First-principles data

Task: estimate the r²SCAN+U result for tetragonal Rb2MoOF5 in I4mm, #107.
Answer: ΔE_hull 4 meV/atom and density ρ 3.81 g/cm3

Experiment gives Al2S3 (α, P61) a band gap of 4.1 eV (300 K).
Q: What does r2SCAN give for defect-spinel Al2S3?
A: The bandgap (r2SCAN, SOC not included) is 2.07 eV.

Q: What does r2SCAN give for trigonal La2MgGa6 in P-3m1, #164?
A: The unscreened Drude ħω_p is 3.44 eV, the minimum unscreened plasma energy over polarizations is 3.01 eV, the energy of the lowest-lying plasmon is 13.25 eV, the localised surface plasmon Q factor (−ε_1/ε_2) for 633 nm light is 0.12, the total solar absorptance of an opaque surface is 36 % and the visible light transmittance of a 10 nm film is 15 %.

Task: estimate the r2SCAN result for tetragonal Pd7ZnSb2As2 in I4/mmm, #139.
Answer: EFG tensor eigenvalue V_zz for Zn 0.37 ×10²¹ V/m², electric field gradient asymmetry η at the zinc nucleus 0.00, abs(C_Q) for Zn 1.11 MHz, maximum zinc nuclear quadrupole resonance (NQR) frequency 0.332 MHz, EFG tensor eigenvalue V_zz for Sb -6.86 ×10²¹ V/m² and electric field gradient asymmetry η at the antimony nucleus 0.00

Task: estimate the r2SCAN result for triclinic Cs2Pd(NO2)2Cl2 in P-1, #2.
Answer: bandgap (r2SCAN, SOC not included) 2.75 eV

Task: estimate the r²SCAN+rVV10 result for rhombohedral SrLaTeSe in R3m, #160.
Answer: real part of the dielectric function at 633 nm 2.3 and optical dielectric constant (imaginary part, 633 nm) 1.6

Task: estimate the r2SCAN result for SrCr2B6 in Immm.
Answer: net magnetic moment μ 0.0 μB/atom

Q: What does r²SCAN+rVV10 give for C12H23PSe in P-1?
A: The avg. Bader vol. (C) is 8.7 Å^3, the avg. Bader vol. (H) is 6.4 Å^3, the avg. Bader vol. (P) is 9.3 Å^3 and the avg. Bader vol. (Se) is 38.7 Å^3.